Computed values

Task: estimate the PET-OMat-S (machine-learned potential) result for Ag25Ge2 (No. 166) (dopants far apart).
Answer: interaction energy of the pair (negative for attraction) 0.081 eV

Task: estimate the HSE06 result for W9Sn2Pt16 (C2) (far pair) (remark: doubtful: it includes the strain energy of another functional's geometry).
Answer: interaction energy of the pair (negative for attraction) 0.260 eV

Task: estimate the GAM result for Hf7NbRh2Zn2 (No. 99) (middle one of the dopant pairs) (remark: doubtful: it includes the strain energy of another functional's geometry).
Answer: interaction energy of the pair (negative for attraction) 0.020 eV

Task: estimate the LDA result for VAu7Cu8 (I4/mmm) (middle pair) (remark: doubtful: it includes the strain energy of another functional's geometry).
Answer: interaction energy of the pair (negative for attraction) -0.268 eV

Task: estimate the r²SCAN+D4 result for Cd6Hg12Zn3Te19I2 (No. 8) (small pair separation) (remark: doubtful: it includes the strain energy of another functional's geometry).
Answer: interaction energy of the pair (negative for attraction) 0.439 eV

Q: What does PET-MAD-S 1.6 (machine-learned potential) give for ordered Ir3Te7.5Se0.5 (No. 148) (small pair separation)?
A: The interaction energy of the pair (negative for attraction) is 0.103 eV.

Task: estimate the r²SCAN+rVV10 result for Ge8SnSe7 (P1) (close pair).
Answer: interaction energy of the pair (negative for attraction) -0.482 eV

Q: What does r²SCAN+D4 give for Cd6Zn2S2AsSe5 (Pm) (close pair) (remark: doubtful: it includes the strain energy of another functional's geometry)?
A: The interaction energy of the pair (negative for attraction) is -0.292 eV.